GGA-PBEsol predicts that the (1 1 1) facet of Sc$_6$Sn$_2$O [Fm-3m] (20.5 Å thick film) has a work function of 3.85 eV.
GAM predicts that the (1 0 0) facet of CaRhSiN [P4/nmm] (5.8 Å thick film) (remark: doubtful) has a work function of 3.66 eV.
GGA-PBEsol gives the (1 1 0) facet of CaYCu$_2$Ga$_4$ [Amm2] (8.9 Å thick film) a work function of 3.41 eV.
r²SCAN predicts that the (11-20) surface of Ti4C3O [R-3m] (4.6 Å film) has a work function of 3.71 eV.
optPBE-vdW gives the (110) surface of AuZnGe [F-43m] (6.4 Å film) a work function of 4.67 eV.
HSE gives the (11-20) facet of YNi$_4$ZnSn$_2$ [R-3m] (6.3 Å thick film) a work function of 4.32 eV.
HSE gives the (010) surface of Pt5PdGe2Si [Amm2] (11.4 Å film) a work function of 4.92 eV.
HSE predicts that the (0 1 0) facet of MnFe$_3$Co [Imm2] (5.2 Å thick film) has a work function of 4.52 eV.
SCAN+rVV10 gives a two-dimensional structure of ZrTe$_3$ [P2$_1$/m] (2 ML) (remark: doubtful) a work function of 4.95 eV.
optB86b-vdW gives the (001) surface of HfFeGe [I4/mmm] (6.6 Å film) (remark: doubtful) a work function of 3.63 eV.
optPBE-vdW gives the (1 1 0) facet of MnCo$_4$Al$_5$ [P4/mmm] (8.0 Å thick film) a work function of 4.94 eV.
DFT-LDA gives a film, in (001) orientation, of IrRh$_2$ (about 11 Å thick, with nickel in place of the outermost iridium) a work function of 4.97 eV.
rVV10 predicts that a sheet of PtNb2S4Se2 [C2/m] (1 layer) has a work function of 5.38 eV.
GGA-PBEsol predicts that the (10-10) facet of UNi$_2$ [P6$_3$/mmc] (12.6 Å thick film) has a work function of 3.62 eV.
HISS gives the (1 0 0) facet of Sr$_2$Ag$_2$Ga [C2/c] (5.0 Å thick film) a work function of 2.46 eV.
HISS predicts that the (1 0 0) facet of MgGa$_2$Al$_2$ [I4/mmm] (10.3 Å thick film) has a work function of 4.39 eV.
GGA-PBEsol predicts that the (11-20) facet of IrRh$_2$CoAl$_4$ [R-3m] (8.3 Å thick film) has a work function of 5.08 eV.
HISS predicts that the (100) surface of Sr2Pd4P3 [I-4m2] (4.2 Å film) (remark: doubtful) has a work function of 3.86 eV.
HISS gives the (1 1 0) facet of FeRh$_2$Al$_3$ [P4/mmm] (8.3 Å thick film) (remark: doubtful) a work function of 4.87 eV.
r²SCAN predicts that the (1 1 0) facet of Fe$_4$CoPd$_2$Ni [P4mm] (5.6 Å thick film) has a work function of 4.61 eV.
r²SCAN gives the (1 0 0) facet of TiTa$_2$Nb$_2$ [C2/m] (20.0 Å thick film) a work function of 3.85 eV.
r²SCAN predicts that the (0 0 1) facet of ScRhAs [Pnma] (15.0 Å thick film) has a work function of 3.44 eV.
r²SCAN+SOC predicts that the (11-20) surface of Ca2LaAg2Ge2 [R-3m] (6.8 Å film) has a work function of 3.30 eV.
WC predicts that a film, in (001) orientation, of ZrTiSn (thickness t ≈ 8 Å (ordered-cell indices), Pb substitution at the outermost Sn sites) has a work function of 3.35 eV.
GGA-PBEsol predicts that the (10-10) facet of Ti$_3$Ru$_2$Sn$_3$ [P-62m] (18.8 Å thick film) has a work function of 4.23 eV.
GGA-PBEsol gives the (11-20) surface of Sr2CuSi [R3m] (10.4 Å film) a work function of 2.90 eV.
HSE predicts that a film, in (100) orientation, of CrB (about 9 Å thick, with tantalum in place of the outermost chromium) has a work function of 4.72 eV.
r²SCAN gives the (1 1 0) facet of Ta$_3$Ru [Fm-3m] (4.5 Å thick film) a work function of 4.44 eV.
r²SCAN+D3(BJ)-ATM gives the (1 1 0) facet of Zr$_3$NbCu$_2$ [P4/mmm] (9.3 Å thick film) a work function of 3.88 eV.
WC predicts that the (0001) facet of FeCu$_2$Al$_4$ [R-3m] (6.6 Å thick film) has a work function of 4.42 eV.
r²SCAN+SOC predicts that the (1 1 0) facet of CaMgAuIn [C2/m] (8.2 Å thick film) has a work function of 3.85 eV.
HISS predicts that a film, in (110) orientation, of MgTaPt$_2$ (about 12 Å thick, with zinc in place of the outermost magnesium) has a work function of 4.72 eV.